{"compound": "L12 ZrPt3", "experiment": "ZrPt3 (P63/mmc): formation enthalpy = -552 kJ/mol, or -1.43 eV/atom (298 K)", "method": "r2SCAN-L", "formation energy [eV per atom]": -1.02}
{"compound": "TiPdNiGa", "space_group": "F-43m", "method": "DFT (r2SCAN)", "formation energy [eV per atom]": -0.58}
{"compound": "HfSnPtSeS5", "space_group": "P1", "method": "r2SCAN+rVV10", "formation energy [eV per atom]": -0.90}
{"compound": "Zn2Hf2BiSb", "space_group": "Imma", "method": "DFT-PBEsol", "formation energy [eV per atom]": -0.28}
{"compound": "SrCaNBr", "space_group": "P2/m", "method": "r2SCAN+D4", "remark": "doubtful: it includes the strain energy of another functional's geometry", "formation energy [eV per atom]": -1.66}
{"compound": "InGaAl2Sb4", "space_group": "P3m1", "method": "DFT (r2SCAN)", "formation energy [eV per atom]": -0.23}
{"compound": "LaAlGe", "space_group": "P-6m2", "method": "MACE-MPA-0 (machine-learned potential)", "formation energy [eV per atom]": -0.71}
{"compound": "Ti3Cu2", "space_group": "I4/mmm", "method": "hybrid DFT (HSE06)", "remark": "doubtful: it includes the strain energy of another functional's geometry", "formation energy [eV per atom]": -0.04}
{"compound": "ZrV2S3Se3", "space_group": "P3m1", "method": "r2SCAN+D3(BJ)", "formation energy [eV per atom]": -1.12}
{"compound": "Na3VO8", "space_group": "I-42m", "method": "DFT (r2SCAN)", "formation energy [eV per atom]": -1.36}
{"compound": "ordered Sn0.625Si0.375", "space_group": "Pm", "method": "vdW-DF2", "remark": "doubtful: it includes the strain energy of another functional's geometry", "formation energy [eV per atom]": 0.24}
{"compound": "Ba2ZrSnO6", "space_group": "Fm-3m", "method": "SCAN+rVV10", "formation energy [eV per atom]": -3.18}